DFT results

r²SCAN+rVV10 gives the reaction O-TaCl4* + H2 → O-TaHCl3* + HCl (co-reactant's ligand exchange; following O-H* + TaCl5 → O-TaCl4* + HCl; the grafted Ta is bonded to one O and one OH of the surface) on α-cristobalite SiO<sub>2</sub>(101) slab with 4.9 single Si–OH groups per square nanometer of surface (1.63 nm² cell) (remark: this method missed its lab check on barriers) an activation barrier (from the adsorbed state) of 1.36 eV, a transition-state energy (relative to the separated reactants) of 1.27 eV, a reverse barrier (from the adsorbed products) of 0.10 eV and an overall barrier (largest rise from any state to a later one, desorption included) of 1.56 eV.